Q: What does HSE06 give for the La–Y complex (La_Hf–Y_Zr) in ZrHfO4 (space group No. 7) (alloy with ordered site occupancies, energetically preferred defect structure taken separately for each charge) (remark: the pair may not be bound; not checked against measurements)?
A: The ΔE_form at ε_vol = -1.5% (hydrostatic), q = -2, EF at VBM is 457 meV, the ΔE_form at ε_vol = +1.5% (hydrostatic), q = -2, EF at VBM is -432 meV, the formation enthalpy change of the defect in charge state -2 with -2% equibiaxial strain in the (001) plane, Fermi energy at the valence-band edge is 755 meV, the formation enthalpy change of the defect in charge state -2 with +2% equibiaxial strain in the (001) plane, Fermi energy at the valence-band edge is -702 meV, the ΔEf (q = -2, EF = E_VBM) at -1% strain under uniaxial stress along [100] is 67 meV and the ΔEf (q = -2, EF = E_VBM) at +1% strain under uniaxial stress along [100] is -63 meV.

Task: estimate the HSE06 result for the Hf–Si complex (Hf_Al–Si_Al) in theta-Al2O3 (space group No. 12) (lowest-energy structure taken separately for each charge) (remark: not checked against measurements).
Answer: ΔE_form at ε_vol = -1.5% (hydrostatic), q = -2, EF at VBM 293 meV, ΔE_form at ε_vol = +1.5% (hydrostatic), q = -2, EF at VBM -295 meV, formation enthalpy change of the defect in charge state -2 with -2% equibiaxial strain in the (001) plane, Fermi energy at the valence-band edge 311 meV, formation enthalpy change of the defect in charge state -2 with +2% equibiaxial strain in the (001) plane, Fermi energy at the valence-band edge -289 meV, ΔEf (q = -2, EF = E_VBM) at -1% strain under uniaxial stress along [100] -2 meV and ΔEf (q = -2, EF = E_VBM) at +1% strain under uniaxial stress along [100] 6 meV

Q: What does HSE06 give for Ca on the La site (Ca_La) in rhombohedral AlLaO3 (space group No. 167) (lowest-energy structure taken separately for each charge) (remark: rough, as the host's stress is far from linear; the supercell may bias an open shell's anisotropy; not checked against measurements)?
A: The ΔE_form at ε_vol = -1.5% (hydrostatic), q = +1, EF at VBM is -27 meV, the ΔE_form at ε_vol = +1.5% (hydrostatic), q = +1, EF at VBM is 21 meV, the formation enthalpy change of the defect in charge state +1 with +2% equibiaxial strain in the (001) plane, Fermi energy at the valence-band edge is -19 meV and the strain-induced shift in formation energy for the lowest-energy defect orientation, uniaxial stress along [100], -1% strain, q = +1, EF = E_VBM is 81 meV.

Q: What does HSE06 give for the Zn–Zn complex (Zn_Al–Zn_Al) in 2H-AlN (lowest-energy structure taken separately for each charge) (remark: not checked against measurements)?
A: The ΔE^f (q = 0, hydrostatic, ΔV/V0 = -1.5%) is 164 meV, the ΔE^f (q = 0, hydrostatic, ΔV/V0 = +1.5%) is -168 meV, the ΔE_form (-2% biaxial strain, (001) plane, q = 0) is 481 meV, the ΔE_form (+2% biaxial strain, (001) plane, q = 0) is -523 meV, the strain-induced shift in formation energy for the lowest-energy defect orientation, uniaxial stress along [100], -1% strain, q = 0 is 88 meV and the strain-induced shift in formation energy for the lowest-energy defect orientation, uniaxial stress along [100], +1% strain, q = 0 is -101 meV.

Task: estimate the HSE06 result for Mg on Sc's site next to interstitial H in cubic Sc2O3 (space group Ia-3) (in its lowest form at each charge) (remark: the pair may not be bound; not checked against measurements).
Answer: ΔE_form at ε_vol = -1.5% (hydrostatic), q = -2, EF at VBM 56 meV, ΔE_form at ε_vol = +1.5% (hydrostatic), q = -2, EF at VBM -61 meV, strain-induced change in formation energy of the defect in charge state -2 with the Fermi level at the valence band maximum, most favourable orientation, (001) biaxial strain of -2% -53 meV, strain-induced change in formation energy of the defect in charge state -2 with the Fermi level at the valence band maximum, most favourable orientation, (001) biaxial strain of +2% -282 meV, strain-induced shift in formation energy for the lowest-energy defect orientation, uniaxial stress along [110], -1% strain, q = -2, EF = E_VBM -34 meV and strain-induced shift in formation energy for the lowest-energy defect orientation, uniaxial stress along [110], +1% strain, q = -2, EF = E_VBM -67 meV

Task: estimate the HSE06 result for the Sn–Sn complex (Sn_Hf–Sn_Hf) in monoclinic HfO2 (space group No. 14) (lowest-energy structure taken separately for each charge) (remark: the supercell may bias an open shell's anisotropy; not checked against measurements).
Answer: ΔE_form at ε_vol = -1.5% (hydrostatic), q = +1, EF at VBM 21 meV, ΔE_form at ε_vol = +1.5% (hydrostatic), q = +1, EF at VBM -40 meV, formation enthalpy change of the defect in charge state +1 with -2% equibiaxial strain in the (001) plane, Fermi energy at the valence-band edge -168 meV, formation enthalpy change of the defect in charge state +1 with +2% equibiaxial strain in the (001) plane, Fermi energy at the valence-band edge 43 meV, ΔEf (q = +1, EF = E_VBM) at -1% strain under uniaxial stress along [100] -5 meV and ΔEf (q = +1, EF = E_VBM) at +1% strain under uniaxial stress along [100] 1 meV

Q: What does HSE06 give for the Cd–Zn complex (Cd_Ga–Zn_Ga) in wurtzite GaN (space group No. 186) (lowest-energy structure taken separately for each charge) (remark: not checked against measurements)?
A: The ΔE_form at ε_vol = -1.5% (hydrostatic), q = -1, EF at VBM is 194 meV, the ΔE_form at ε_vol = +1.5% (hydrostatic), q = -1, EF at VBM is -192 meV, the formation enthalpy change of the defect in charge state -1 with -2% equibiaxial strain in the (001) plane, Fermi energy at the valence-band edge is 230 meV, the formation enthalpy change of the defect in charge state -1 with +2% equibiaxial strain in the (001) plane, Fermi energy at the valence-band edge is -428 meV, the strain-induced shift in formation energy for the lowest-energy defect orientation, uniaxial stress along [100], -1% strain, q = -1, EF = E_VBM is -39 meV and the strain-induced shift in formation energy for the lowest-energy defect orientation, uniaxial stress along [100], +1% strain, q = -1, EF = E_VBM is -112 meV.

Task: estimate the HSE06 result for La on Ca's site next to Na on Ca's site in CaF2 (space group Fm-3m) (in its lowest form at each charge) (remark: the supercell may bias an open shell's anisotropy; not checked against measurements).
Answer: ΔE_form at ε_vol = -1.5% (hydrostatic), q = -1, EF at VBM 128 meV, ΔE_form at ε_vol = +1.5% (hydrostatic), q = -1, EF at VBM -128 meV, strain-induced change in formation energy of the defect in charge state -1 with the Fermi level at the valence band maximum, most favourable orientation, (001) biaxial strain of -2% 149 meV, strain-induced change in formation energy of the defect in charge state -1 with the Fermi level at the valence band maximum, most favourable orientation, (001) biaxial strain of +2% -417 meV, strain-induced shift in formation energy for the lowest-energy defect orientation, uniaxial stress along [110], -1% strain, q = -1, EF = E_VBM 18 meV and strain-induced shift in formation energy for the lowest-energy defect orientation, uniaxial stress along [110], +1% strain, q = -1, EF = E_VBM -59 meV

Q: What does HSE06 give for the Sc–vacancy complex (Sc_Zr–v_O) in monoclinic ZrO2 (space group No. 14) (lowest-energy structure taken separately for each charge) (remark: not checked against measurements)?
A: The ΔE_form at ε_vol = -1.5% (hydrostatic), q = -1, EF at VBM is -16 meV, the ΔE_form at ε_vol = +1.5% (hydrostatic), q = -1, EF at VBM is 19 meV, the formation enthalpy change of the defect in charge state -1 with -2% equibiaxial strain in the (001) plane, Fermi energy at the valence-band edge is 87 meV, the formation enthalpy change of the defect in charge state -1 with +2% equibiaxial strain in the (001) plane, Fermi energy at the valence-band edge is -100 meV, the ΔEf (q = -1, EF = E_VBM) at -1% strain under uniaxial stress along [100] is 39 meV and the ΔEf (q = -1, EF = E_VBM) at +1% strain under uniaxial stress along [100] is -42 meV.

Task: estimate the HSE06 result for the Fe–H complex (Fe_Ga–H_i) in β-Ga2O3 (space group No. 12) (lowest-energy structure taken separately for each charge) (remark: the supercell may bias an open shell's anisotropy; not checked against measurements).
Answer: ΔE_form at ε_vol = -1.5% (hydrostatic), q = +1, EF at VBM 77 meV, ΔE_form at ε_vol = +1.5% (hydrostatic), q = +1, EF at VBM -77 meV, formation enthalpy change of the defect in charge state +1 with -2% equibiaxial strain in the (001) plane, Fermi energy at the valence-band edge 120 meV, formation enthalpy change of the defect in charge state +1 with +2% equibiaxial strain in the (001) plane, Fermi energy at the valence-band edge -49 meV, ΔEf (q = +1, EF = E_VBM) at -1% strain under uniaxial stress along [100] 21 meV and ΔEf (q = +1, EF = E_VBM) at +1% strain under uniaxial stress along [100] -20 meV

Task: estimate the HSE06 result for a Ga-on-P antisite defect (Ga_P) in zinc-blende GaP (space group No. 216) (lowest-energy structure taken separately for each charge) (remark: not checked against measurements).
Answer: ΔE_form at ε_vol = -1.5% (hydrostatic), q = -1, EF at VBM 70 meV, ΔE_form at ε_vol = +1.5% (hydrostatic), q = -1, EF at VBM -72 meV, strain-induced change in formation energy of the defect in charge state -1 with the Fermi level at the valence band maximum, most favourable orientation, (001) biaxial strain of -2% -54 meV, strain-induced change in formation energy of the defect in charge state -1 with the Fermi level at the valence band maximum, most favourable orientation, (001) biaxial strain of +2% -319 meV, strain-induced shift in formation energy for the lowest-energy defect orientation, uniaxial stress along [110], -1% strain, q = -1, EF = E_VBM -83 meV and strain-induced shift in formation energy for the lowest-energy defect orientation, uniaxial stress along [110], +1% strain, q = -1, EF = E_VBM -82 meV

Task: estimate the HSE06 result for Ga on Si's site next to interstitial Ni in diamond cubic Si (space group Fd-3m) (in its lowest form at each charge).
Answer: ΔE_form at ε_vol = -1.5% (hydrostatic), q = -1, EF at VBM 63 meV, ΔE_form at ε_vol = +1.5% (hydrostatic), q = -1, EF at VBM -64 meV, strain-induced change in formation energy of the defect in charge state -1 with the Fermi level at the valence band maximum, most favourable orientation, (001) biaxial strain of -2% 2 meV, strain-induced change in formation energy of the defect in charge state -1 with the Fermi level at the valence band maximum, most favourable orientation, (001) biaxial strain of +2% -280 meV, strain-induced shift in formation energy for the lowest-energy defect orientation, uniaxial stress along [110], -1% strain, q = -1, EF = E_VBM -53 meV and strain-induced shift in formation energy for the lowest-energy defect orientation, uniaxial stress along [110], +1% strain, q = -1, EF = E_VBM -71 meV

Task: estimate the HSE06 result for the B–Si complex (B_C–Si_C) in 4H-SiC (lowest-energy structure taken separately for each charge) (remark: not checked against measurements).
Answer: ΔE_form at ε_vol = -1.5% (hydrostatic), q = -1, EF at VBM 454 meV, ΔE_form at ε_vol = +1.5% (hydrostatic), q = -1, EF at VBM -445 meV, formation enthalpy change of the defect in charge state -1 with -2% equibiaxial strain in the (001) plane, Fermi energy at the valence-band edge 996 meV, formation enthalpy change of the defect in charge state -1 with +2% equibiaxial strain in the (001) plane, Fermi energy at the valence-band edge -1132 meV, strain-induced shift in formation energy for the lowest-energy defect orientation, uniaxial stress along [100], -1% strain, q = -1, EF = E_VBM 133 meV and strain-induced shift in formation energy for the lowest-energy defect orientation, uniaxial stress along [100], +1% strain, q = -1, EF = E_VBM -251 meV

Q: What does HSE06 give for the Sn–O complex (Sn_Si–O_i) in alpha-quartz SiO2 (space group No. 154) (lowest-energy structure taken separately for each charge) (remark: the supercell may bias an open shell's anisotropy; not checked against measurements)?
A: The ΔE_form at ε_vol = -1.5% (hydrostatic), q = +1, EF at VBM is 73 meV, the ΔE_form at ε_vol = +1.5% (hydrostatic), q = +1, EF at VBM is -60 meV, the formation enthalpy change of the defect in charge state +1 with -2% equibiaxial strain in the (001) plane, Fermi energy at the valence-band edge is 195 meV, the formation enthalpy change of the defect in charge state +1 with +2% equibiaxial strain in the (001) plane, Fermi energy at the valence-band edge is -110 meV, the strain-induced shift in formation energy for the lowest-energy defect orientation, uniaxial stress along [100], -1% strain, q = +1, EF = E_VBM is -31 meV and the strain-induced shift in formation energy for the lowest-energy defect orientation, uniaxial stress along [100], +1% strain, q = +1, EF = E_VBM is -67 meV.

Q: What does RPBE give for substitutional Cd (Cd_Fe) in bcc Fe (remark: this method missed its lab check)?
A: The formation energy relative to the unstrained crystal at -1.5% hydrostatic volume strain is 190 meV, the formation energy relative to the unstrained crystal at +1.5% hydrostatic volume strain is -195 meV, the ΔEf at -2% biaxial strain in the (110) plane is 302 meV, the ΔEf at +2% biaxial strain in the (110) plane is -288 meV, the strain-induced shift in formation energy, uniaxial stress along [100], ε = -1% is 37 meV and the strain-induced shift in formation energy, uniaxial stress along [100], ε = +1% is -40 meV.

Q: What does HSE06 give for Hg on Ge's site in diamond-cubic Ge (space group Fd-3m) (in its lowest form at each charge) (remark: the spin is unsure)?
A: The ΔE^f (q = 0, hydrostatic, ΔV/V0 = -1.5%) is 72 meV, the ΔE^f (q = 0, hydrostatic, ΔV/V0 = +1.5%) is -71 meV, the formation energy shift for q = 0 under -2% in-plane biaxial strain on (001), energetically preferred orientation is -25 meV, the strain-induced shift in formation energy for the lowest-energy defect orientation, uniaxial stress along [110], -1% strain, q = 0 is -1 meV and the strain-induced shift in formation energy for the lowest-energy defect orientation, uniaxial stress along [110], +1% strain, q = 0 is -82 meV.